Simulation summary

1. Mn$_3$HF$_5$ (I4$_1$md, No. 109): r2SCAN+U magnetization M 0.00 μ_B/atom
2. MoPtGa3Al3 (Cmmm): r2SCAN magnetization M 0.00 μ_B/atom
3. CoPb$_2$NaO$_6$ (P6$_3$/mcm, No. 193): r2SCAN magnetization M 0.00 μ_B/atom
4. K4MgH6 (R-3c): r2SCAN+rVV10 magnetization M 0.00 μ_B/atom
5. MnCuSeAt (P3m1): r2SCAN+rVV10 magnetization M 0.00 μ_B/atom
6. CeB3C (P4/mbm): PBE magnetization M 0.00 μ_B/atom
7. YbSb₂O₄Br (P4/mmm, tetragonal): r2SCAN (remark: the magnetic order is undecided) magnetization M 0.00 μ_B/atom
8. Sr$_4$LiB$_3$N$_6$ (Im$\bar{3}$m, No. 229): PBE magnetization M 0.00 μ_B/atom